{"compound": "Mg2Fe3Al", "space_group": "#166", "method": "PET-OMat-S (machine-learned potential)", "K0 [GPa]": 90}
{"compound": "antiperovskite Sr3SnO", "method": "vdW-DF2", "K0 [GPa]": 43}
{"compound": "ordered Sn0.125Ge0.875", "space_group": "#115", "method": "PET-OMat-S (machine-learned potential)", "K0 [GPa]": 51}
{"compound": "Hf3Si5Ge", "space_group": "C2", "method": "r2SCAN meta-GGA", "K0 [GPa]": 141}
{"compound": "cubic BaNbO3", "method": "WC", "K0 [GPa]": 189}
{"compound": "Na2HgSnSSe3", "space_group": "#8", "method": "PET-OMAD-S (machine-learned potential)", "K0 [GPa]": 26}
{"compound": "CuAuSn6", "space_group": "#148", "method": "SevenNet-l3i5 (machine-learned potential)", "K0 [GPa]": 49}
{"compound": "In2BSbAs2", "space_group": "#44", "method": "SevenNet-l3i5 (machine-learned potential)", "K0 [GPa]": 49}
{"compound": "Fe2CoAlC", "space_group": "P4/mmm", "method": "r2SCAN meta-GGA", "remark": "doubtful", "K0 [GPa]": 189}
{"compound": "Ba2TiGeO6", "space_group": "#123", "method": "SevenNet-0 (machine-learned potential)", "K0 [GPa]": 153}
{"compound": "Li3ScAs2", "space_group": "#164", "method": "SevenNet-l3i5 (machine-learned potential)", "K0 [GPa]": 57}
{"compound": "PbSnO3", "space_group": "#148", "system": "in the CaSnO3 lattice", "method": "AM05", "K0 [GPa]": 66}